## Ba1 N3 Os1 (Pmc21, #26)
r²SCAN results
calculated band gap: 0.00 eV

## stannite-type Cu2CdSnTe4
r2SCAN0 results
calculated band gap: 1.43 eV

## Fe3 Mn2 Ni1 Pt2 (Pmm2, #25), at 9 GPa
r2SCAN+rVV10 results
remark: not the ground state
calculated band gap: 0.00 eV

## C1 N3 Nb3 Ti1 (P3m1, #156)
HSE results
calculated band gap: 0.00 eV